{"formula": "gaseous BCl2(hfac)", "case": "name: dichloro(hexafluoroacetylacetonato)borane", "xc": "G0W0@ωB97X-D3(BJ)//ωB97X-D3(BJ)", "remark": "not checked against measurements", "binding energy of occupied level 24 (counted from the highest, with levels of like energy grouped) [eV]": 24.8, "binding energy of occupied level 25 (counted from the highest, with levels of like energy grouped) [eV]": 24.9, "binding energy of occupied level 26 (counted from the highest, with levels of like energy grouped) [eV]": 25.7, "binding energy of occupied level 27 (counted from the highest, with levels of like energy grouped) [eV]": 25.9, "binding energy of occupied level 28 (counted from the highest, with levels of like energy grouped) [eV]": 27.3, "binding energy of occupied level 29 (counted from the highest, with levels of like energy grouped) [eV]": 34.4}